With PBEsol ΔSCF on r2SCAN+rVV10 geometries, we obtain for a surface Ir atom (bonded to 9 Ir, and to S of the adsorbate; 0.1 Å above the adsorbate-free surface's top heavy atom) beside intact adsorbed BuSH on clean Ir(111) (coverage 0.98 per nm²) (remark: its lab check passed, but had no case like this) a core-level Ir 4f7/2 binding energy (from the Fermi level, calibrated to one measured line) of 60.67 eV and a core-level Ir 4f7/2 binding-energy shift (relative to the substrate's own line) of -0.14 eV.